First-principles data

Calculations on an In atom (bonded to 6 O; 3.66 Å from the defect) at an O vacancy holding one H (charge +1; as H on metal; the missing O was bonded to 2 In and 1 Zn; nearest metals In at 1.9 Å, In at 2.0 Å, In at 3.2 Å, Zn at 3.4 Å and In at 3.4 Å) in amorphous InGaZnO4 with a low mass density of 5.53 g cm⁻³ with LAK on r2SCAN geometries (remark: such values missed their lab check, which had only other elements; a learned potential made the glass; includes a lasting rearrangement of the glass) yield a quadrupole coupling C_Q of ¹¹⁵In of -309 MHz.